DFT results

[HSE] orthorhombic La2ScRh4Si3 in C222, #21, Ag-on-Rh substitution (Ag_Rh) (site 2 of 3), 1/12 substitution: density of states within about 0.4 eV of the Fermi level = 0.442 states/eV per atom
[GGA-PBEsol] hexagonal TiVZn6 in P-6m2, #187: density of states within about 0.4 eV of the Fermi level = 0.606 states/eV per atom
[GGA-PBEsol] monoclinic Ba4AsSe2 in P2_1/m, #11, neutral As-site vacancy (V_As), 28-atom supercell: density of states within about 0.4 eV of the Fermi level = 0.702 states/eV per atom
[HSE] Ta6GaSb in Pm-3, neutral Sb-on-Ta antisite, 32-atom cell: density of states within about 0.4 eV of the Fermi level = 0.551 states/eV per atom
[GGA-PBEsol] trigonal Y2Cu6Al in P-3m1, #164: density of states within about 0.4 eV of the Fermi level = 0.504 states/eV per atom
[HISS] L10 CoPt in P4/mmm, #123, Mn-on-Pt substitution (Mn_Pt), 25% Mn doping: density of states within about 0.4 eV of the Fermi level = 0.353 states/eV per atom, spin polarisation near the Fermi level = -45.00 %, net spin moment of the cell = 13.59 μB, largest spin moment on one atom = 4.267 μB
[r2SCAN+SOC] trigonal HfV3Al2C2 in P3m1, #156, Ti-on-vanadium substitution (Ti_V) (site 3 of 3), 1/12 substitution: density of states within about 0.4 eV of the Fermi level = 0.501 states/eV per atom
[HSE12s] rhombohedral SrMo6Se8 in R-3, #148: density of states within about 0.4 eV of the Fermi level = 0.317 states/eV per atom
[HISS] monoclinic TaWN2 in Pc, #7: density of states within about 0.4 eV of the Fermi level = 0.285 states/eV per atom, energy of mixing from WN and TaN in the I41md structure = 3.960 meV/atom
[HSE] hexagonal Y4InSnC2 in P-6m2, #187, neutral Sn interstitial (Sn_i), 32-atom supercell: density of states within about 0.4 eV of the Fermi level = 0.283 states/eV per atom
[GGA-PBEsol] hexagonal CeAgPb in P6_3mc, #186: density of states within about 0.4 eV of the Fermi level = 2.537 states/eV per atom, spin polarisation near the Fermi level = 76.82 %, largest spin moment on one atom = 0.894 μB
[OFR2] Ta2NbSi3C6 in P3m1: density of states within about 0.4 eV of the Fermi level = 0.218 states/eV per atom
[GGA-PBEsol] beta-MoB2 in R-3m, Sn substituting for Mo, 1 in 8: density of states within about 0.4 eV of the Fermi level = 0.254 states/eV per atom
[BEEF-vdW] monoclinic Ge6Si5C3 in Cm, #8, P-on-C substitution (P_C) (next to 4 Ge), 1/6 substitution: density of states within about 0.4 eV of the Fermi level = 0.123 states/eV per atom
[GGA-PBEsol] Zr2IrPtGaAl in Amm2 (remark: doubtful: it relaxed to a cell whose proportions differ from the given one's by over 8%): density of states within about 0.4 eV of the Fermi level = 0.574 states/eV per atom, energy of mixing from Zr2Pt2GaAl and Zr2Ir2GaAl in the P-6m2 structure = -2.634 meV/atom
[GGA-PBEsol] orthorhombic CaCu2O3 in Pmmn, #59, Mg-on-Cu substitution (Mg_Cu), 1/16 substitution: density of states within about 0.4 eV of the Fermi level = 0.292 states/eV per atom
[HSE] Sr3Al2Si2 in C2/m, Sn substituting for Al, 1 in 10: density of states within about 0.4 eV of the Fermi level = 0.260 states/eV per atom
[HSE] hexagonal W2MoCrN4 in P-6m2, #187, neutral C interstitial defect (C_i), 32-atom supercell (remark: doubtful: the cells may be in different spin or electronic states, so their differences needn't come from the stated change): density of states within about 0.4 eV of the Fermi level = 0.334 states/eV per atom
[r²SCAN] orthorhombic TaMnNi5Rh in Pmmm, #47: density of states within about 0.4 eV of the Fermi level = 0.598 states/eV per atom, spin polarisation near the Fermi level = -23.62 %, largest spin moment on one atom = 3.817 μB, energy of mixing from TaMnRh6 and TaMnNi6 in the P4/mmm structure = -2.242 meV/atom
[r2SCAN+rVV10] Cr23C6 in Fm-3m, W substituting for Cr (12-fold site), 1 in 23: density of states within about 0.4 eV of the Fermi level = 0.782 states/eV per atom
[vdW-DF2] triclinic VMnCoPt in P-1, #2 (remark: doubtful): density of states within about 0.4 eV of the Fermi level = 0.985 states/eV per atom, spin polarisation near the Fermi level = -50.60 %, largest spin moment on one atom = 2.854 μB
[r2SCAN+SOC] ScPt6Al in P4/mmm, neutral B interstitial, 32-atom cell: density of states within about 0.4 eV of the Fermi level = 0.470 states/eV per atom
[HSE12s] anti-ThCr2Si2-type La2BiO2, Ag-on-Bi substitution (Ag_Bi), 1/5 substitution: density of states within about 0.4 eV of the Fermi level = 0.179 states/eV per atom
[HSE] orthorhombic Ge3C2 in Imm2, #44, neutral Ge-site vacancy (V_Ge) (next to 2 C), 30-atom supercell: density of states within about 0.4 eV of the Fermi level = 0.118 states/eV per atom
[rMS-RPBEl] Y6In2N in Fm-3m, Tl substituting for In, 1 in 8 (remark: doubtful): density of states within about 0.4 eV of the Fermi level = 0.740 states/eV per atom
[rVV10] AlB2-type manganese diboride, Zn-on-Mn substitution (Zn_Mn), 1/8 substitution: density of states within about 0.4 eV of the Fermi level = 0.310 states/eV per atom, spin polarisation near the Fermi level = 13.67 %, net spin moment of the cell = 3.768 μB, largest spin moment on one atom = 2.628 μB
[r²SCAN] monoclinic Sc2AlIn3Te8 in C2/m, #12: density of states within about 0.4 eV of the Fermi level = 0.385 states/eV per atom, energy of mixing from ScIn2Te4 and ScAl2Te4 in the Imma structure = -1.832 meV/atom
[optPBE-vdW] famatinite-type Cu3AsSe4, Ge-on-Cu substitution (Ge_Cu) (site 2 of 2), 1/12 substitution: density of states within about 0.4 eV of the Fermi level = 0.479 states/eV per atom
[GGA-PBEsol] monoclinic SrPd3Si in C2/m, #12, Ag-on-Pd substitution (Ag_Pd) (12-fold site), 1/18 substitution: density of states within about 0.4 eV of the Fermi level = 0.398 states/eV per atom
[r²SCAN] Mo3Ni in Pm-3n: density of states within about 0.4 eV of the Fermi level = 1.054 states/eV per atom
[MS-PBEl] L12 TiPt3 in Pm-3m, #221, Bi-on-Pt substitution (Bi_Pt), 1/24 substitution: density of states within about 0.4 eV of the Fermi level = 0.772 states/eV per atom
[DFT-LDA] tetragonal Fe7Ir in I4/mmm, #139: density of states within about 0.4 eV of the Fermi level = 1.006 states/eV per atom, spin polarisation near the Fermi level = 13.65 %, largest spin moment on one atom = 2.414 μB